Calculated properties

crystal; case; functional; remark; adsorption energy for molecular (undissociated) adsorption, negative if favourable [eV]
clean (100)-oriented TiN surface; "tricarbonyl(2,3-dimethylbutadiene)ruthenium adsorbed on a full inhibitor layer of 3-hexyne (bound by hexyne → C6H9* + ½ H2; 2.8 per nm²), cell footprint 1.78 nm²"; rev-vdW-DF2//r²SCAN+rVV10; "not checked against measurements; its electronic state is in doubt"; -0.44
non-crystalline SiO2 with 4.1 surface OH groups per square nanometer; "bis(ethylcyclopentadienyl)ruthenium adsorbed on a full inhibitor layer of (diethylamino)trimethylsilane (bound by SiMe3(NEt2) + H* → SiC3H9* + C4H11N; 2.8 per nm²), less one molecule per cell,, cell footprint 1.45 nm²"; r²SCAN+rVV10; "not checked against measurements; one patch of a glass that a learned potential made; the slab has a lower form"; -0.82